Calculated properties

With r²SCAN-D4//ωB97X-D3(BJ), we obtain for the gas-phase ligand exchange Ti(N(CH3)2)3Cp + AlCl3 → Ti(N(CH3)2)3Cl + AlCpCl2 (remark: not checked against measurements) a ΔH of reaction at 298 K of -8.5 kJ mol⁻¹.
Calculations on the protonolysis reaction MoI₄ + (CH₃)₃CNH₂ → Mo((CH₃)₃CNH)I3 + HI in the gas phase with PBE0-D3(BJ)//ωB97X-D3(BJ) (remark: the same calculation in ωB97M-V missed its lab check on transition metals' reaction enthalpies) yield a ΔH of reaction at 298 K of 22.1 kJ mol⁻¹.
With r²SCAN-D4//ωB97X-D3(BJ), we obtain for the gas-phase protolysis Pt(CH3)3Cp + HI → Pt(CH3)3I + CpH (remark: the same calculation in ωB97M-V missed its lab check on transition metals' reaction enthalpies) a ΔH of reaction at 298 K of 0.9 kJ mol⁻¹.
Calculations on the gas-phase protolysis TiCpCl3 + N2H4 → Ti(NH2NH)Cl3 + CpH with PW6B95-D3(BJ)//ωB97X-D3(BJ) (remark: the same calculation in ωB97M-V missed its lab check on transition metals' reaction enthalpies) yield a ΔH of reaction at 298 K of 39.3 kJ mol⁻¹.
Calculations on the gas-phase insertion RuCl4 + SiCl2 → Ru(SiCl3)Cl3 with ωB97M-V//ωB97X-D3(BJ) (remark: this method missed its lab check on transition metals' reaction enthalpies; a ground state's spin is unsure) yield a ΔH of reaction at 298 K of -273.1 kJ mol⁻¹, a free enthalpy of reaction Δ_rG at 100 °C and 1 bar of -205.9 kJ mol⁻¹, a free enthalpy of reaction Δ_rG at 200 °C and 1 bar of -187.3 kJ mol⁻¹, a free enthalpy of reaction Δ_rG at 300 °C and 1 bar of -168.9 kJ mol⁻¹ and a free enthalpy of reaction Δ_rG at 400 °C and 1 bar of -150.5 kJ mol⁻¹.
With CCSD(T)//ωB97X-D3(BJ), we obtain for the protonolysis reaction HfI₄ + CH₃C(O)OH → Hf(CH₃C(O)O)I3 + HI in the gas phase (remark: the same calculation in ωB97M-V missed its lab check on transition metals' reaction enthalpies) a ΔH of reaction at 298 K of -29.5 kJ mol⁻¹.
With r²SCAN-D4//ωB97X-D3(BJ), we obtain for the gas-phase protolysis Pt(CH3)CpCl2 + HCl → PtCpCl3 + CH4 (remark: the same calculation in ωB97M-V missed its lab check on transition metals' reaction enthalpies) a ΔH of reaction at 298 K of -20.8 kJ mol⁻¹.
Calculations on the protonolysis reaction TaI₅ + HN(CH₃)₂ → Ta(N(CH₃)₂)I4 + HI in the gas phase with PW6B95-D3(BJ)//ωB97X-D3(BJ) (remark: the same calculation in ωB97M-V missed its lab check on transition metals' reaction enthalpies) yield a ΔH of reaction at 298 K of -3.6 kJ mol⁻¹.
Calculations on the gas-phase protolysis NbCl3I2 + HI → NbCl2I3 + HCl with CCSD(T)//ωB97X-D3(BJ) (remark: the same calculation in ωB97M-V missed its lab check on transition metals' reaction enthalpies) yield a ΔH of reaction at 298 K of -2.7 kJ mol⁻¹.
With PBE0-D3(BJ)//ωB97X-D3(BJ), we obtain for the protolytic elimination of CH₃OH from Hf(CH₃O)₃F + HF to form Hf(CH₃O)₂F₂ in the gas phase (remark: the same calculation in ωB97M-V missed its lab check on transition metals' reaction enthalpies) a ΔH of reaction at 298 K of -42.4 kJ mol⁻¹.
Calculations on the gas-phase protolysis ZrH2Cl2 + H2 → ZrH3Cl + HCl with CCSD(T)//ωB97X-D3(BJ) (remark: the same calculation in ωB97M-V missed its lab check on transition metals' reaction enthalpies) yield a ΔH of reaction at 298 K of 211.4 kJ mol⁻¹.
Calculations on the gas-phase ligand-exchange reaction PtH(CH₃)(CO)₂ + SiH₄ → PtH₂(CO)₂ + SiH₃CH₃ with CCSD(T)//ωB97X-D3(BJ) (remark: not checked against measurements) yield a ΔH of reaction at 298 K of -43.3 kJ mol⁻¹.
Calculations on the gas-phase reaction of Cp2MoH2 with SiCl₄ to give Cp2Mo(H)Cl and SiHCl₃ with PBE0-D3(BJ)//ωB97X-D3(BJ) (remark: not checked against measurements) yield a ΔH of reaction at 298 K of 27.2 kJ mol⁻¹.
Calculations on the gas-phase insertion reaction of SiF₂ with ScBr₃ giving Sc(SiBrF₂)Br₂ with r²SCAN-D4//ωB97X-D3(BJ) (remark: the same calculation in ωB97M-V missed its lab check on transition metals' reaction enthalpies; a species has a lower isomer; the bond is only partly broken in the product) yield a ΔH of reaction at 298 K of -93.6 kJ mol⁻¹.
Calculations on the gas-phase ligand exchange RhF6 + SiCl4 → RhClF5 + SiCl3F with ωB97M-V//ωB97X-D3(BJ) (remark: not checked against measurements) yield a ΔH of reaction at 298 K of -104.7 kJ mol⁻¹, a free enthalpy of reaction Δ_rG at 100 °C and 1 bar of -119.3 kJ mol⁻¹, a free enthalpy of reaction Δ_rG at 200 °C and 1 bar of -123.1 kJ mol⁻¹, a free enthalpy of reaction Δ_rG at 300 °C and 1 bar of -126.9 kJ mol⁻¹ and a free enthalpy of reaction Δ_rG at 400 °C and 1 bar of -130.6 kJ mol⁻¹.
With CCSD(T)//ωB97X-D3(BJ), we obtain for the gas-phase protolysis Hf(CH3O)3(NH2) + NH3 → Hf(CH3O)2(NH2)2 + CH3OH (remark: the same calculation in ωB97M-V missed its lab check on transition metals' reaction enthalpies) a ΔH of reaction at 298 K of 73.5 kJ mol⁻¹.